transition-state theory on r2SCAN+rVV10 (no better than guessing on published processes) gives the initial uptake of tetrakis(dimethylamido)hafnium after the inhibitor bis(dimethylamino)dimethylsilane (100 Pa; a full layer wherever it stays) on W(110) (bare) versus SiOCH, represented by methylated amorphous SiO₂ with 2.8 Si–CH₃ and 1.4 OH per nm² (under 10 Pa of precursor) (remark: this method missed its lab check on sticking probabilities; first steps on ideal surfaces, not a film's selectivity; one patch of a glass that a learned potential made; the slab may have a lower form; this approach missed its lab check on selectivity; uptake on SiOCH is rough; uptake on W(110) may be too high) a log10 of the uptake selectivity for W(110) over SiOCH (ratio of rates) at 150 °C of -11.4, a log10 of the uptake selectivity for W(110) over SiOCH (ratio of rates) at 250 °C of -9.5 and a log10 of the uptake selectivity for W(110) over SiOCH (ratio of rates) at 350 °C of -8.2.